Calculated properties

amorphous SiO2 with 4.1 OH per nm², reaction Ru(C6H6)(chd) → Ru(C6H6)* + chd (Ru(C6H6)(chd) = (benzene)(1,3-cyclohexadiene)ruthenium) at a full inhibitor layer of acetic acid (bound by AcOH + OH* → C2H3O2* + H2O; 3.4 per nm²), 1.45 nm² cell, gas at 10 Pa by transition-state theory on rev-vdW-DF2//r2SCAN+rVV10 (remark: not checked against measurements; from a constrained structure, not a true saddle; one patch of a glass that a learned potential made; the constraint may raise the top; the products lie above the transition state; the separated products may be too high; the slab has a lower form; with estimated vibrations) -> log10 of the net rate per site in s⁻¹ at 150 °C, ignoring competing reactions -29.9, log10 of the net rate per site in s⁻¹ at 250 °C, ignoring competing reactions -24.5, log10 of the net rate per site in s⁻¹ at 350 °C, ignoring competing reactions -20.7
process TaOF(g) + e⁻ → TaO(g) + F⁺(g) + 2e⁻ by CCSD(T)//ωB97X-D3(BJ) (remark: not checked against measurements) -> thermodynamic threshold energy at 0 K 23.17 eV
Ti3B4 (Immm) by r2SCAN meta-GGA (remark: not checked against measurements) -> areal ballistic conductance for transport normal to the (001) plane 0.406 ×10¹⁵ S/m², areal ballistic conductance for transport normal to the (100) plane 0.722 ×10¹⁵ S/m², areal ballistic conductance for transport normal to the (010) plane 0.418 ×10¹⁵ S/m², areal ballistic conductance for transport normal to the (110) plane 0.616 ×10¹⁵ S/m², areal ballistic conductance for transport normal to the (101) plane 0.711 ×10¹⁵ S/m², areal ballistic conductance for transport normal to the (011) plane 0.421 ×10¹⁵ S/m²
wurtzite-type AlN with neodymium substituted on 8.33% of the cation sites, stress-free, Al₄₄Nd₄N₄₈ SQS supercell, one configuration by r2SCAN+rVV10 -> volume per cation 22.07 Å^3, lattice constant ratio (c/a) 1.593, mean internal coordinate u 0.3832
solid C7H12Cl3N3Si (SMILES Cl[Si-]1(Cl)(Cl)N2CCC[N+]3=C2N1CCC3), molecular crystal, space group P21/c, 4 formula units per primitive cell by rev-vdW-DF2 -> average Si–Cl bond length 2.138 Å, average Si–N bond length 1.841 Å, shortest intermolecular d(Cl···H) 2.71 Å, shortest intermolecular d(Cl···C) 3.33 Å, shortest nonbonded Cl...Cl distance between molecules 3.47 Å
amorphous InGaZnO₄ quenched at 3 K/ps, O atom (bonded to 1 In and 3 Zn; 3.65 Å from the defect) at an O vacancy (charge +2; the missing O was bonded to 1 In, 2 Ga and 1 Zn; nearest metals In at 2.2 Å, Zn at 2.4 Å, Ga at 2.5 Å, Ga at 2.8 Å and In at 3.1 Å) by LAK on r2SCAN geometries (remark: such values missed their lab check; a learned potential made the glass) -> C_Q (e²qQ/h) of ¹⁷O -1.53 MHz
a-Si₃N₄ surface bearing 4.3 NH₂ groups and 4.3 NH groups per nm², bis(ethylcyclopentadienyl)ruthenium adsorbed on a full inhibitor layer of CF3COOH (bound by CF3COOH + NH2* → C2O2F3* + NH3; 3.4 per nm²), less one molecule per cell,, 1.16 nm² of surface per supercell by transition-state theory on r2SCAN+rVV10 (remark: not checked against measurements; one patch of a glass that a learned potential made; the slab has a lower form; with estimated vibrations) -> Arrhenius activation energy E_a,des for desorption of the intact molecule, T = 250 °C 0.80 eV, log10(ν_des / s⁻¹) for desorption of the intact molecule at 250 °C 18.2, log10(k_des/s⁻¹) for molecular desorption at 150 °C 8.7, log10(k_des/s⁻¹) for molecular desorption at 250 °C 10.6, log10(k_des/s⁻¹) for molecular desorption at 350 °C 11.8
β-Ga₂O₃, C interstitial, spin-polarized, total moment 1 μB at charge state +1 and 0 μB at charge state 0, not the lowest-energy structure but a metastable one at charge state +1 by HISS + one-dimensional multiphonon theory with HSE06 coupling (remark: one charge is never the lowest (negative U); the host also self-traps holes; such values missed their lab check badly, and real capture can be far faster) -> direct MPE hole capture cross section at 300 K (initial charge 0) 5.2e-24 cm²
Sn solute at the (101̄2)[12̄10] STGB in hcp Ru, on Ru sites, solute coverage 5.84 atoms/nm² by LAK + Landauer transport (remark: the same calculation in r2SCAN missed its lab check on pure metals' clean boundaries; may not be converged) -> change in specific resistance relative to the clean grain boundary 0.291 fΩ m², specific resistance 0.841 fΩ m², average reflection probability R 59.5 %, area-normalized Landauer conductance 0.7072 ×10¹⁵ S/m²
bare W(110) versus amorphous Si3N4 with 4.3 NH2 and 4.3 NH per nm², initial uptake of MoCl5 with no inhibitor, precursor at 10 Pa by transition-state theory on rev-vdW-DF2//r2SCAN+rVV10 (no better than guessing on published processes) (remark: this method missed its lab check on sticking probabilities; first steps on ideal surfaces, not a film's selectivity; one patch of a glass that a learned potential made; the limits are for a further step that takes 1 s or no time; the slab has a lower form; this approach missed its lab check on selectivity; uptake on Si3N4 may be too high; uptake on W(110) may be too high) -> lower limit of log_10[R_uptake(W(110))/R_uptake(Si₃N₄)] at 550 °C 0.4, upper limit of the log10 uptake-rate ratio W(110)/Si₃N₄ at 550 °C 1.4
diamond cubic Si, B at a substitutional site adjacent to Au at a substitutional site, charge 0, Cs but nearly C3v symmetry, local vibrational mode: the highest of 2 by HSE06 at r2SCAN's lattice (remark: the ground state's spin is unsure; another spin is lower in r2SCAN) -> harmonic vibrational frequency (64-site supercell, single k-point) 672 1/cm
gaseous MoCl4(NH2), name: amidotetrachloromolybdenum by r2SCAN-D4//ωB97X-D3(BJ) (remark: not checked against measurements) -> first vertical ionization energy 8.74 eV, adiabatic IP 8.68 eV, vertical first electron affinity 3.08 eV, AEA 3.43 eV, vertical photodetachment energy of the anion 3.53 eV